DFT results

Calculations on Zr5PbB8Bi (P3m1) with r2SCAN+rVV10 yield a theoretical density of 7.72 g/cm^3, a cohesive energy per atom of 6.61 eV atom⁻¹ and an electronic density of states at the Fermi level N(E$_F$) of 0.252 per eV per atom.